| compound | case | method | remark | result |
|---|---|---|---|---|
| low-cristobalite SiO2(101) carrying 4.9 single silanol (≡Si–OH) sites per nm² | etch step (*CH2)2(*O)SiF + HF(g) + HF(g) → (*CH2)2SiF2 + *OH + HF(g) (HF breaking the Si-O back bond, with a second HF as the proton's relay; CH2 in place of two of the site's O neighbours), A_cell = 1.63 nm² | r2SCAN+rVV10 | - | length of the new Si-F bond in the product 1.61 Å; length of the new O-H bond in the product 0.97 Å |
| F-terminated Si0.5Ge0.5(100)-(2×1) with one F per dimer atom | etch step (*Ge)2(*GeF)SiF + F2(g) → (*Ge)(*GeF)SiF2 + *GeF (F2 breaking the Si-Ge back bond), site: Si, initial bonds: F 1.59 Å, Ge 2.38 Å, Ge 2.38 Å, Ge 2.46 Å, bond broken: 2.38 Å, cell area: 1.22 nm² | r2SCAN+rVV10 | one random arrangement of the alloy | length of the new Si-F bond in the product 1.58 Å; length of the new Ge-F bond in the product 1.80 Å |